Simulation summary

Q: What does r2SCAN+U give for the (100) surface of AgFe4F14 [P21/m]?
A: The surface energy is 0.2 J/m2.